Computed values

Within PET-OMat-S (machine-learned potential), Si on the In site (SiIn) (site 2 of 2) in Ti12AgIn3 (P4/mmm) (1 of 6 replaced) is found to have a ΔE_sub of -1.30 eV.
The (100) surface of Pb2FeTaO6 (I4/m) (11.2 Å film) was studied in rMS-RPBEl (remark: not the ground state; doubtful: it includes the strain energy of another functional's geometry), where its surface energy per unit area equals 0.67 J m⁻².